Calculated properties

compound & system & method & remark & result \\
\hline
Mo(110), with half a layer of O in threefold hollows (2×1) & surface Mo atom (bonded to 2 O and 10 Mo, and to S of the adsorbate; 1.0 Å below the adsorbate-free surface's top heavy atom) beside intact adsorbed HexSH, coverage 0.89 per nm² & RPBE ΔSCF on r2SCAN+rVV10 geometries & its lab check passed, but had no case like this; at best metastable, as a reacted form is lower & Mo 3d5/2 binding energy (referenced to the Fermi level, calibrated to one measured line) 228.32 eV; Mo 3d5/2 chemical shift referenced to the substrate's own Mo 3d5/2 line 0.43 eV \\
clean W(110) & Mo atom (in C5MoO5; bonded to 5 C, and to 4 W of the surface) of the adsorbed product of the step Mo(CO)6 → Mo(CO)5* + CO*, surface concentration Γ = 0.88 nm⁻² & PBEsol ΔSCF on r2SCAN+rVV10 geometries & its lab check passed, but had no case like this; its calibration, in a metal, may not carry over; the product may have lower forms; less sure for a transition metal in a compound & Mo 3d5/2 binding energy (referenced to the Fermi level, calibrated to one measured line) 227.62 eV \\
clean TiN(100) surface & Mo atom (in Cl4Mo; bonded to 4 Cl, and to N of the surface) of the adsorbed product of the step MoCl5 → MoCl4* + Cl*, surface concentration Γ = 0.86 nm⁻² & r2SCAN ΔSCF on r2SCAN+rVV10 geometries & its lab check passed, but had no case like this; its calibration, in a metal, may not carry over; the product may have lower forms; about the mean of a spin-split line; less sure for a transition metal in a compound & Mo 3d5/2 binding energy (referenced to the Fermi level, calibrated to one measured line) 228.25 eV \\
clean Cu(111) & Mo atom (in MoO2; bonded to 2 O, and to 3 Cu of the surface) of the adsorbed product of the step MoO2Cl* → MoO2* + Cl* (earlier: MoO2Cl2 dissociates at its bond to Cl), surface concentration Γ = 1.14 nm⁻² & PBEsol ΔSCF on r2SCAN+rVV10 geometries & its lab check passed, but had no case like this; its calibration, in a metal, may not carry over; the product may have lower forms; about the mean of a spin-split line; less sure for a transition metal in a compound & Mo 3d5/2 binding energy (referenced to the Fermi level, calibrated to one measured line) 228.49 eV \\
bare (101) surface of anatase TiO$_{2}$ & Mo atom (in MoO2; bonded to 2 O, and to 2 O of the surface) of the adsorbed product of the step MoO2Cl* → MoO2* + Cl* (earlier: MoO2Cl2 dissociates at its bond to Cl), surface concentration Γ = 0.86 nm⁻² & HSE06 ΔSCF on r2SCAN+rVV10 geometries & its lab check passed, but had no case like this; its calibration, in a metal, may not carry over; the product may have lower forms; functionals disagree widely; less sure for a transition metal in a compound & E$_{B}$(Mo 3d5/2) (adsorbate-free surface E$_{vac}$ = 0, calibrated to one experimental line) 238.34 eV \\
clean Si(100)-p(2×2) with buckled dimers & Mo atom (in C5MoO5; bonded to 5 C, and to Si of the surface) of reacted Mo(CO)6 (split into C5MoO5 (on Si) and CO (on Si)), surface concentration Γ = 0.85 nm⁻² & HSE06 ΔSCF on r2SCAN+rVV10 geometries & its lab check passed, but had no case like this; its calibration, in a metal, may not carry over; other products may be lower; less sure for a transition metal in a compound & E$_{B}$(Mo 3d5/2) (adsorbate-free surface E$_{vac}$ = 0, calibrated to one experimental line) 233.46 eV \\
sandwich of non-crystalline SiO$_{2}$ between molybdenum (110) slabs enriched in oxygen by 1.8 atoms per nm² & Mo atom (bonded to 1 O at 2.29 Å, 8 Mo at 2.52 to 3.15 Å and 1 Si at 2.60 Å; in the electrode's outer plane) in a stack & LAK ΔSCF on r2SCAN geometries & atoms' shifts narrowly missed their lab check; one small model of the interface; the stack has a lower, rebuilt form & Mo 3d5/2 binding energy relative to the Fermi level, calibrated to one measured line 228.02 eV; ΔBE (Mo 3d, vs. electrode-interior mean) -0.10 eV \\
bare Al(111) & Mo atom (in F5Mo; bonded to 5 F, and to Al of the surface) of the adsorbed product of the step MoF6 → MoF5* + F*, coverage 0.91 per nm² & RPBE ΔSCF on r2SCAN+rVV10 geometries & its lab check passed, but had no case like this; its calibration, in a metal, may not carry over; the product may have lower forms; about the mean of a spin-split line; less sure for a transition metal in a compound & Mo 3d5/2 binding energy (referenced to the Fermi level, calibrated to one measured line) 228.89 eV \\
bare Co(0001) & Mo atom (bonded to 5 Cl, and to 4 Co of the surface) of intact adsorbed MoCl5, coverage 1.19 per nm² & RPBE ΔSCF on r2SCAN+rVV10 geometries & its lab check passed, but had no case like this; its calibration, in a metal, may not carry over; at best metastable, as a reacted form is lower; about the mean of a spin-split line; may include a change of magnetic state; less sure for a transition metal in a compound & Mo 3d5/2 binding energy (referenced to the Fermi level, calibrated to one measured line) 228.31 eV \\
clean Ir(111) & Mo atom (in C4MoO4; bonded to 4 C, and to 3 Ir of the surface) of reacted Mo(CO)6 (split into C4MoO4 (on Ir) and 2 × CO (on Ir)), surface concentration Γ = 0.98 nm⁻² & PBEsol ΔSCF on r2SCAN+rVV10 geometries & its lab check passed, but had no case like this; its calibration, in a metal, may not carry over; other products may be lower; less sure for a transition metal in a compound & Mo 3d5/2 binding energy (referenced to the Fermi level, calibrated to one measured line) 227.49 eV \\
amorphous InGaZnO$_{4}$ with a surface OH density of 6.9 nm⁻² & Mo atom (in ClMoO2; bonded to 2 O and Cl, and to 2 O of the surface) of the adsorbed product of the step O-H* + MoO2Cl2 → O-MoO2Cl* + HCl, surface concentration Γ = 0.86 nm⁻² & HSE06 ΔSCF on r2SCAN+rVV10 geometries & its lab check passed, but had no case like this; one small patch, and a learned potential made the glass; the surface is metastable, as it has a lower form; its calibration, in a metal, may not carry over; the product may have lower forms; less sure, as electrons probably drifted into a level that the hole pulls down; functionals disagree widely; less sure for a transition metal in a compound & E$_{B}$(Mo 3d5/2) (adsorbate-free surface E$_{vac}$ = 0, calibrated to one experimental line) 238.32 eV \\
clean Ru(0001) & Mo atom (in Cl4Mo; bonded to 4 Cl, and to Ru of the surface) of the adsorbed product of the step MoCl5 → MoCl4* + Cl*, surface concentration Γ = 0.99 nm⁻² & RPBE ΔSCF on r2SCAN+rVV10 geometries & its lab check passed, but had no case like this; its calibration, in a metal, may not carry over; the product may have lower forms; about the mean of a spin-split line; less sure for a transition metal in a compound & Mo 3d5/2 binding energy (referenced to the Fermi level, calibrated to one measured line) 228.12 eV \\
clean NiAl(110) surface & Mo atom (bonded to 6 C) of intact adsorbed Mo(CO)6, surface concentration Γ = 1.08 nm⁻² & PBEsol ΔSCF on r2SCAN+rVV10 geometries & its lab check passed, but had no case like this; its calibration, in a metal, may not carry over; at best metastable, as a reacted form is lower; less sure for a transition metal in a compound & Mo 3d5/2 binding energy (referenced to the Fermi level, calibrated to one measured line) 228.52 eV \\
monoclinic HfO2(010) between Mo(110) electrodes & Mo atom (bonded to 2 O at 2.15 to 2.35 Å and 6 Mo at 2.65 to 3.08 Å; in the electrode's outer plane) in a stack & r2SCAN ΔSCF & atoms' shifts narrowly missed their lab check; one small model of the interface & Mo 3d5/2 binding energy relative to the Fermi level, calibrated to one measured line 228.07 eV; ΔBE (Mo 3d, vs. electrode-interior mean) -0.07 eV \\
a-Al$_{2}$O$_{3}$ between molybdenum (110) contacts & Mo atom (bonded to 1 O at 2.12 Å, 8 Mo at 2.61 to 3.17 Å and 2 Al at 2.66 to 3.06 Å; in the electrode's outer plane) in a stack & PBEsol ΔSCF on r2SCAN geometries & atoms' shifts narrowly missed their lab check; one small model of the interface; the stack has a lower, rebuilt form & Mo 3d5/2 binding energy relative to the Fermi level, calibrated to one measured line 228.08 eV; ΔBE (Mo 3d, vs. electrode-interior mean) -0.05 eV; Mo 3d core-level shift in the initial-state approximation, referenced to the mean line inside the electrode 0.01 eV; final-state (screening) contribution to the Mo 3d binding-energy shift, referenced to the electrode-interior average -0.06 eV \\
(10$\bar{1}$0)-oriented AlN whose outermost Al atoms each carry one OH and whose outermost N atoms each carry one H & Mo atom (in ClMoO2; bonded to 2 O and Cl, and to 2 O of the surface) of the adsorbed product of the step O-H* + MoO2Cl2 → O-MoO2Cl* + HCl, surface concentration Γ = 1.08 nm⁻² & r2SCAN ΔSCF on r2SCAN+rVV10 geometries & its lab check passed, but had no case like this; the surface is metastable, as it has a lower form; its calibration, in a metal, may not carry over; the product may have lower forms; less sure, as electrons probably drifted into a level that the hole pulls down; functionals disagree widely; less sure for a transition metal in a compound & E$_{B}$(Mo 3d5/2) (adsorbate-free surface E$_{vac}$ = 0, calibrated to one experimental line) 237.37 eV \\